Calculated properties

According to GW (G0W0 from r2SCAN), LaCdGaTiO6 in Pc (start: r²SCAN) has a calculated band gap E_g of 4.98 eV.
According to r2SCAN, the (210) surface of Zn11Pb in I41/amd has a surface energy γ of 0.70 J/m².
At the anisotropic Eliashberg theory in r2SCAN level, Mo19Si5 in Pmmm (spin-orbit: if heavy) shows a r2SCAN superconducting critical temperature from the anisotropic Eliashberg equations with any spin–orbit coupling (SOC) correction applied of 2.2 K.
According to r2SCAN+rVV10, La2AsTe in P4/mmm has a cell volume per atom of 31.6 Å³/atom.